Computed values

Be2B2O5 [C2] by r2SCAN -> heat of formation -2.65 eV/atom
triclinic Re₂TlKO₈ [No. 1] by r2SCAN -> cell volume per atom 17.9 Å^3/atom
Bi12WMo3Te2O36 [P1] by r2SCAN -> heat of formation -1.58 eV/atom
WOs3B8 [P63/mmc] by r2SCAN -> cell volume per atom 9.1 Å^3/atom
ZnMn3O4 [I-42m] by r2SCAN+U -> bulk modulus B 126 GPa
(321)-oriented cubic Hf₃As₄ surface [No. 220] by r2SCAN -> surface energy per unit area 0.93 J/m^2
Ti5WO13 [C2], gap: HSE06, wavelength: 589, thickness: 500 by r2SCAN with independent particles and HSE06's gap, at long wavelengths -> n(0) (IPA) 2.43, long-wavelength birefringence in the independent-particle approximation 0.106
Al2SeO6 [P42/mnm] by r2SCAN -> bulk modulus B 232 GPa
Be2SnGeP4 [I-4] by HSE06 -> calculated E_gap 1.61 eV
tetragonal InAgSi₂As₄ [No. 82], temperature: 300, grain: 50 by Boltzmann equation in PET-MAD, on a structure that the potential relaxed and DFT didn't -> isotropic average of the lattice thermal conductivity κ_l at room temperature from MLP-based BTE calculations 4.50 W m-1 K-1, κ_ph at room temperature along the most thermally conductive direction, from the BTE using a machine learning potential (MLP) 4.81 W m-1 K-1, lattice contribution to the thermal conductivity at room temperature, minimized over direction (Boltzmann equation, ML interatomic potential) 3.88 W m-1 K-1, max-to-min anisotropy ratio of the phonon thermal conductivity at room temperature from BTE calculations with a machine-learned force field 1.24, average isotopically pure lattice thermal conductivity at room temperature (BTE, machine-learning potential) 4.52 W m-1 K-1, MLIP-BTE average phonon linewidth normalized by frequency at room temperature 1.31 %
Bi3Fe2GaO9 [Cc] by r2SCAN+U -> site magnetic moment (max.) 3.90 μ_B, saturation magnetization 0.00 T, energy by which FM order is favored over the best competing order -182 meV per magnetic atom
Rb2TlBaBi4O12 [P4/mmm] by r2SCAN+rVV10 -> ρ 8.37 g cm⁻³, cohesive energy per atom 3.94 eV/atom, density of states at the Fermi level 0.121 per eV per atom
TiCrOs6B16 [P-6m2] by r2SCAN -> ρ 11.05 g cm⁻³, formation energy with respect to competing phases 45 meV per atom, cohesive energy per atom 6.80 eV/atom, density of states at the Fermi level 0.18 per eV per atom
orthorhombic Cu₃Se₄ [No. 38] by r2SCAN+rVV10 -> ρ 5.94 g cm⁻³, formation energy with respect to competing phases 84 meV per atom, cohesive energy per atom 3.40 eV/atom, density of states at the Fermi level 0.27 per eV per atom
orthorhombic Ba₂GeP₂N₆ [No. 20] by r2SCAN+rVV10 -> ρ 5.39 g cm⁻³, formation energy with respect to competing phases -9 meV per atom, cohesive energy per atom 5.06 eV/atom
monoclinic nickel phosphorus trisulfide (NiPS₃) [No. 12] by r2SCAN+rVV10 -> net spin moment 0.00 μB per atom
rhombohedral ordered Hf₀.₅Zr₀.₅N [No. 166] by anisotropic Eliashberg theory in r2SCAN -> anisotropic Eliashberg T_c (r2SCAN) 13.4 K
ZnGaAsS [R3m], temperature: 300 by r2SCAN+rVV10 -> c-axis lattice thermal conductivity at room temperature from the Boltzmann transport equation with r2SCAN 21.63 W m-1 K-1
trigonal FeMn₃Te₄ [No. 164] by r2SCAN -> cell volume per atom 23.8 Å^3/atom
DyNiSb2 [P4/nmm] by r2SCAN -> transport spin polarization (negative if minority spins dominate) 0.00 %, minimum plasma frequency over all directions 2.58 eV, maximum plasma frequency over all directions 4.69 eV, product of bulk resistivity and electron mean free path 16.9 10⁻¹⁶ Ω m², resistivity times electron mean free path along the axis where the product is smallest 13.4 10⁻¹⁶ Ω m², resistivity times electron mean free path along the axis where the product is largest 36.2 10⁻¹⁶ Ω m²
orthorhombic CoLuH₃ [No. 63] by r2SCAN -> net spin moment 0.00 μB per atom
trigonal PdCuTe₂ [No. 164] by PBEsol -> intrinsic resistivity at 300 K 13.6 μΩ cm
(101̄4)-oriented rhombohedral Re₂Mo₃C₄ surface [No. 160] by r2SCAN -> surface energy per unit area 3.19 J/m^2
epsilon-SnCu₃ [No. 59] by the bands' velocities (r2SCAN, with PBEsol's spin-orbit correction) -> unscreened free-carrier plasma energy (r2SCAN meta-GGA, any SOC correction included) 7.42 eV